Computed values

formula; symmetry; case; theory; long-wave refractive index by independent particles on HSE06's bands; long-wave birefringence by independent particles on HSE06's bands; experiment
Sc2O3; R-3c; wavelength: 589; HSE06 with independent particles, at long wavelengths; 1.95; 0.051; Sc2O3 (phase not stated): refractive index = 1.994 (at 589 nm, only one index listed)
GdSF; #129; wavelength: 248; HSE06 with independent particles, at long wavelengths; 2.27; 0.176; -
Bi6TiO8(PO4)2; C2; wavelength: 589; HSE06 with independent particles, at long wavelengths; 2.10; 0.056; -
Bi2SeS2; #62; wavelength: 589; HSE06 with independent particles, at long wavelengths; 3.21; 0.397; -
Mn3O4; I41/amd; wavelength: 671; HSE06 with independent particles, at long wavelengths; 2.10; 0.280; refractive index = 2.46, size of the birefringence = 0.31 (hausmannite, at 589 nm, uniaxial negative)
Rh2O3; R-3c; wavelength: 320; HSE06 with independent particles, at long wavelengths; 2.80; 0.083; -
Ga2Se5; I4/m; wavelength: 248; HSE06 with independent particles, at long wavelengths; 2.99; 0.642; -
SrTiO3; Amm2; wavelength: 589; HSE06 with independent particles, at long wavelengths; 2.14; 0.013; "SrTiO3 (Pm-3m): refractive index = 2.2907 (at 1400 nm); SrTiO3 (phase not stated): size of the birefringence = 0.001 (single crystal, 99% 18O-substituted, ferroelectric, approximate low-temperature maximum, zero field, rotating analyzer)"
Cd3ZnSe4; #121; wavelength: 193; HSE06 with independent particles, at long wavelengths; 2.41; 0.005; -